DFT results

Formula & Symmetry & System & Method & Remark & Electron band mass [mₑ] \\
\hline
rubidium lithium hafnium selenide Rb₂Li₂HfSe₄ & C222, orthorhombic & - & vdW-DF2 & - & 0.55 \\
BiTlAuAgCl₆ & R3, rhombohedral & - & r2SCAN meta-GGA & - & 0.82 \\
SrPbSO6 & P312 & - & r2SCAN+rVV10 & - & 0.45 \\
PtTeO₄ & I4̄, tetragonal & - & r2SCAN meta-GGA & - & 0.61 \\
Au₂KCs₃AsP & Pm, monoclinic & - & optB88-vdW & doubtful & 0.42 \\
Y₄SeS₃Cl₄ & Fmm2, orthorhombic & - & r2SCAN+D3(BJ) & doubtful & 0.72 \\
Cd₃GeI₈ & R3̄m, rhombohedral & - & rVV10 & - & 0.40 \\
Ga₆PAs₄Sb & Pmm2, orthorhombic & - & r2SCAN meta-GGA & - & 0.05 \\
RbBaSbCl6 & P312 & - & AM05 & - & 1.51 \\
MgLi₂GeTe₄ & I4̄, tetragonal & - & DFT (PBEsol) & doubtful & 0.61 \\
CsBrF2 & P63/mmc & - & HSE06 hybrid DFT & - & 0.99 \\
NaBaLaBr6 & P3 & - & DFT (PBEsol) & doubtful & 8.62 \\
scandium aluminum gallium nitride ScAl₂Ga₂N₅ & R3m, rhombohedral & - & r2SCAN+D3(BJ) & doubtful & 1.67 \\
Au₂B₂STe₂Se & C2, monoclinic & - & r2SCAN meta-GGA & - & 0.24 \\
ZnCa₂O₂Br₂ & C2/m, monoclinic & - & r2SCAN meta-GGA & - & 0.38 \\
LuH₂S₂Cl & P2₁/m, monoclinic & - & r2SCAN meta-GGA & - & 0.68 \\
In₂CdSeTe₃ & P1, triclinic & - & DFT-LDA & - & 0.07 \\
cesium thallium indium telluride Cs₂TlInTe₂ & Pm, monoclinic & 1 + 1 superlattice & r2SCAN meta-GGA & doubtful: two programs disagree under PBEsol & 0.90 \\
magnesium mercury cadmium sulfide MgHgCdS₃ & Imm2, orthorhombic & - & r2SCAN meta-GGA & - & 0.17 \\
Cd4SSe2Te & P-4m2 & - & PBEsol+D3(BJ)-ATM & - & 0.06 \\
scandium gallium aluminum nitride Sc₃GaAl₂N₆ & P3̄m1, trigonal & - & DFT (PBEsol) & - & 0.40 \\
strontium calcium sulfide SrCaS₄ & P2/c, monoclinic & - & r2SCAN meta-GGA & - & 0.69 \\
Li₃PSe₄ & Pmn2₁, orthorhombic & - & vdW-DF3-opt1 & - & 0.66 \\
strontium yttrium silver selenide SrYAgSe₃ & C2/m, monoclinic & - & DFT (PBEsol) & - & 0.37 \\